Computed values

dissociative electron attachment to gas-phase ZrHF2 yielding F⁻ and ZrHF
functional: r²SCAN-D4//ωB97X-D3(BJ)
remark: not checked against measurements
thermochemical reaction threshold ΔE(0 K): 3.60 eV

gas-phase dissociative electron attachment e⁻ + Ga(NHMe) → Ga + NHMe⁻
functional: PBE0-D3(BJ)//ωB97X-D3(BJ)
remark: not checked against measurements
thermochemical reaction threshold ΔE(0 K): 2.96 eV

gas-phase electron-impact dissociative ionization TaBr4 + e⁻ → Br⁺ + TaBr3 + 2e⁻
functional: B2GP-PLYP-D3(BJ)//ωB97X-D3(BJ)
remark: not checked against measurements; a ground state's spin is unsure
thermochemical reaction threshold ΔE(0 K): 15.65 eV

dissociative electron attachment to gas-phase SiHClBrI yielding Br⁻ and SiHClI
functional: r²SCAN-D4//ωB97X-D3(BJ)
remark: not checked against measurements
thermochemical reaction threshold ΔE(0 K): 0.44 eV